Crystal, Space group, Theory, Remark, Result
Ru4IrCo, P3m1, BEEF-vdW, -, volume 13.6 Å³ per atom
LaZnPTe, "R3̄m, #166", HSE06+D3(BJ), -, calculated E_g (direct) 0.592 eV
RbNa₂Bi, "Pmmn, #59", TASK, doubtful, direction-averaged hole mass m_h (harmonic mean) 0.612 m_0
BaBi₂O₄, "R3̄m, #166", TASK, -, calculated bandgap 3.65 eV